First-principles data

## BiSbSe2Te, S substituting for Se (next to 1 Bi and 2 Sb) in a sheet, 1 in 8
LDA results
remark: doubtful
electron affinity: 4.9 eV

## cubic NiMoSi (F-43m, cubic), (110) facet, 4.0-Å-thick slab
r2SCAN results
calculated E_g: 0.0 eV

## monoclinic ordered Ge0.5Si2.5PN3 (Pm, monoclinic)
PET-OMat-S (machine-learned potential) results
Debye temperature from elastic wave velocities: 655.8 K

## full-Heusler AlFe2Ta, Co incorporated on the Fe sublattice (CoFe), site fraction 1/16
PBEsol results
remark: doubtful: the moment doesn't fit the electron count, so bands are partly filled on this k-mesh
total magnetization of the cell: 0.832 μB
max. atomic spin moment m_s: 0.306 μB